First-principles data

formula & space group & case & functional & remark & result & measured \\
\hline
BaScSi & P4/nmm & - & HSE06 & - & N(E) within ~0.2 eV of EF 0.779 states/eV per atom & - \\
monoclinic ordered Sn0.5Ge0.5 & #12 & at 2 GPa & HSEsol & - & V/N 27 A^3/atom & - \\
tetragonal yttrium lutetium indium oxide (YLuInO2) & #107 & - & r2SCAN & - & N(E) within ~0.2 eV of EF 0.386 states/eV per atom & - \\
rhombohedral MgHg6Se5Te2 & #160 & biaxially strained by -0.8% in the (0001) plane & r2SCAN & - & softest optical mode frequency at q = 0 (negative if unstable) 13.33 cm-1 & - \\
tetragonal manganese copper germanide (Mn2CuGe) & #123 & - & PBEsol & - & B0 171 GPa & - \\
B2 CoAl & Pm-3m & - & MEAM (force field) & without LO-TO splitting & highest optical phonon frequency at Γ 301 cm-1 & - \\
monoclinic Nb-Fe compound Nb3Fe & #12 & - & BEEF-vdW & doubtful & V/N 16 A^3/atom & - \\
tetragonal silver perrhenate & #82 & - & MACE-MPA-0 (machine-learned potential) & - & B0 12 GPa & AgReO4 (I41/a): bulk modulus 31 GPa \\
delafossite LaCuO2 & R-3m & - & revM11 & - & computed electronic band gap 9.5 eV & - \\
perovskite gadolinium scandate & - & -1% strain applied along the [001] axis & PBEsol & - & magnetic moment per atom 1.4 μB per atom & - \\
monoclinic Ta-W-Mo compound Ta3W2Mo & #10 & - & r2SCAN & - & N(E) within ~0.2 eV of EF 0.714 states/eV per atom & - \\
orthorhombic La-Ni-Ag compound LaNi3Ag2 & #65 & keeping the LaNi3Cu2 lattice & LDA & - & N(E) within ~0.2 eV of EF 0.539 states/eV per atom & - \\
LiAlI4 & I-4 & - & HSEsol & - & computed electronic band gap 4.6 eV & - \\
tetragonal Ca2MgNSb & #123 & - & PBEsol & - & B0 68 GPa & - \\
Ta3N5 & Cmcm & +0.75% biaxial strain in the (010) plane & PET-OMAD-S (machine-learned potential) & - & average κL at 300 K 11.21 W m-1 K-1; Tr(κL)/3 at 300 K with zero isotopic mass variance 11.21 W m-1 K-1 & - \\
tetragonal scandium tantalate & #119 & -1.5% strain applied along the [001] axis & WC & - & computed electronic band gap 2.7 eV & - \\